Simulation summary

formula; space group; system; functional; remark; electron affinity [eV]
Ti2Te3; C2/m; (010) surface, thickness t = 5.6 Å; HSE12s; doubtful; 4.2
Sn4OF6; P2_12_12_1; (010) surface, thickness t = 10.7 Å; HISS+SOC; -; 2.0